At the GGA-PBEsol level, monoclinic Al₂Zn₂N₂SO [Pm, monoclinic] shows an incompressibility of 125 GPa.